Simulation summary

## TaVMn2Fe2Ge2 (space group P-4m2)
r²SCAN results
net spin moment: 1.05 μB/atom